Q: What does r²SCAN give for the NiMnN₂ (110) surface (space group I4̄2d) (t_film = 7.5 Å)?
A: The average nearest-neighbor distance is 1.761 angstrom, the slab thickness between the outermost nuclei is 6.309 angstrom and the closest atom–atom distance is 1.634 angstrom.

Q: What does PET-OMat-S (machine-learned potential) give for Zn₂Sc (space group P6₃/mmc)?
A: The formation energy from the elements is -0.34 eV per atom.

Q: What does r²SCAN+D3(BJ)-ATM give for a neutral F interstitial in CsHgAlF6 (space group P312) (27-atom cell)?
A: The total spin magnetic moment of the cell is 1 Bohr magnetons and the largest single-site spin moment (m_max) is 0.382 Bohr magnetons.

Q: What does MACE-MPA-0 (machine-learned potential) give for Br_Te (4-fold site) in dithallium tritelluride (Tl₂Te₃) (space group C2/m) (1 out of 18)?
A: The substitution energy is -0.52 eV.

Task: estimate the HSE06 result for the PtCuSb (110) surface (space group Cmce) (t_film = 9.8 Å).
Answer: work function φ 4.55 eV

Task: estimate the r²SCAN result for S_P (9-fold site) in IrTiP (space group P31m) (1 out of 9).
Answer: unit cell dimension a 6.215 angstrom, c-axis lattice parameter 3.793 angstrom, ⟨d_NN⟩ (dopant site, 9-fold coordination) 2.526 angstrom and relative change in mean atomic volume 0.806 %

Q: What does optB88-vdW give for the (10-11) surface of RhCo4 (space group R-3m) (4.4 Å film)?
A: The density of electronic states g(E) within roughly 0.2 eV on either side of the Fermi level is 1.390 states/eV per atom, the spin polarization near the Fermi level is -51.69 % and the largest single-site spin moment (m_max) is 1.919 Bohr magnetons.

Q: What does r²SCAN give for the Cu₇Co (010) surface (space group P2₁/m) (t_film = 6.2 Å)?
A: The density of electronic states g(E) within roughly 0.2 eV on either side of the Fermi level is 0.387 states/eV per atom and the spin polarization near the Fermi level is -13.64 %.

Q: What does LDA give for Pt_Ru in IrRuYB₂ (space group I4̄m2) (1 out of 5)?
A: The density of electronic states g(E) within roughly 0.4 eV on either side of the Fermi level is 0.302 states/eV per atom.

Task: estimate the rVV10 result for HfZrSe2Te2 (space group Pm).
Answer: density of electronic states g(E) within roughly 0.4 eV on either side of the Fermi level 0.227 states/eV per atom

Task: estimate the PBEsol result for W_Mo⁰ in a sheet of MoWSe₂Te₂ (36-site supercell).
Answer: electron affinity (EA) 3.77 eV

Task: estimate the PBEsol result for Cr₃WZr₂ (space group R3̄m).
Answer: atomic volume 15.5 Å³ per atom

Q: What does PET-OMAD-S (machine-learned potential) give for the NbZrSi (010) surface (space group Pnma) (t_film = 5.4 Å)?
A: The surface energy γ is 2.44 J m-2.

Q: What does OFR2 give for a neutral H interstitial in Ag4CuIn (space group Cm) (36-atom cell, from the pure elements) (remark: doubtful: it includes the strain energy of another functional's geometry)?
A: The defect formation energy is 0.29 eV.

Q: What does HSE06 give for the wurtzite indium bismuthide (112̄0) surface (t_film = 9.5 Å)?
A: The computed VBM–CBM gap is 0.82 eV.

Q: What does r²SCAN+SOC give for AlGa₃La₃ (space group P1̄)?
A: The density of electronic states g(E) within roughly 0.4 eV on either side of the Fermi level is 0.640 states/eV per atom.

Q: What does BEEF-vdW give for gold (Au) (space group C2/m) (remark: doubtful)?
A: The density of electronic states g(E) within roughly 0.4 eV on either side of the Fermi level is 0.249 states/eV per atom.

Task: estimate the PBEsol result for Pu_U in α-UH₂O₄ (1 out of 8) (remark: doubtful).
Answer: largest single-site spin moment (m_max) 1.645 Bohr magnetons

Q: What does PBEsol+DMFT give for Ga_Zn (3-fold site) in Zn₃RhCa₃ (space group P1̄) (1 out of 12)?
A: The maximum long-time d-shell magnetic moment in the paramagnetic phase is 0.034 Bohr magnetons and the max. instantaneous d moment is 0.962 Bohr magnetons.

Task: estimate the PBEsol result for Al_Ni (next to 2 Mn, 8 Ni and 2 Pt) in Ni₁₂Pt₂FeMn (space group P4/mmm) (1 out of 24).
Answer: density of electronic states g(E) within roughly 0.4 eV on either side of the Fermi level 1.261 states/eV per atom, spin polarization near the Fermi level -35.88 %, total spin magnetic moment of the cell 26.1 Bohr magnetons and largest single-site spin moment (m_max) 3.160 Bohr magnetons

Q: What does HSE12s+SOC give for a film, in (101) orientation, of Ag₂RhMg₃ (~9 Å thick, indexed on the ordered crystal's axes) (remark: doubtful)?
A: The density of electronic states g(E) within roughly 0.2 eV on either side of the Fermi level is 0.350 states/eV per atom.

Q: What does r²SCAN give for Vac_N⁰ (site 4 of 4) in Al₃Ga₃N₄As₂ (space group P3m1) (36-site supercell)?
A: The mean outward relaxation of the nearest neighbours around the defect is -0.136 angstrom and the largest host-atom relaxation distance is 1.133 angstrom.

Task: estimate the r²SCAN result for the SnNi₂Zr (101̄0) surface (space group P6₃/mmc) (t_film = 7.3 Å).
Answer: computed VBM–CBM gap 0.00 eV
In experiments on bulk SnNi2Zr (Heusler, Fm-3m), the band gap is 0 eV (a metal, no gap).

Task: estimate the HSE06 result for Vac_Ag⁰ (site 1 of 6) in Al₅Ag₆ (space group Cm) (33-atom supercell, Al-rich conditions) (remark: doubtful: it includes the strain energy of another functional's geometry).
Answer: defect formation energy 0.50 eV

Q: What does MS0 give for Sn_Bi in BiInMg₂ (space group P4/mmm) (1 out of 8) (remark: doubtful: it includes the strain energy of another functional's geometry)?
A: The substitution energy is 0.00 eV.

Task: estimate the r²SCAN+rVV10 result for Ni6In2N (space group Fm-3m).
Answer: density of electronic states g(E) within roughly 0.2 eV on either side of the Fermi level 0.576 states/eV per atom

Q: What does PBEsol give for Al₅Ir₆Zr (space group Cmmm)?
A: The density of electronic states g(E) within roughly 0.4 eV on either side of the Fermi level is 0.270 states/eV per atom.

Q: What does SOGGA give for Zr₃NO (space group R3̄)?
A: The density of electronic states g(E) within roughly 0.2 eV on either side of the Fermi level is 0.493 states/eV per atom.

Task: estimate the N12 result for Zr5NbC6 (space group C2/m).
Answer: density of electronic states g(E) within roughly 0.4 eV on either side of the Fermi level 0.221 states/eV per atom

Task: estimate the PBEsol result for a neutral O vacancy (site 2 of 2) in TiBiAl2O6 (space group R3) (40-atom cell, from the pure elements).
Answer: defect formation energy 5.34 eV

Q: What does PBEsol give for a film, in (0001) orientation, of NiPd₃ (approximately 9 Å thick, with Pt on the outermost Pd sites) (remark: doubtful)?
A: The density of electronic states g(E) within roughly 0.2 eV on either side of the Fermi level is 1.948 states/eV per atom.

Q: What does r²SCAN-L give for the (100) surface of MgZn2SSe2 (space group I-4m2) (7.9 Å film)?
A: The computed minimum direct band gap is 2.537 eV.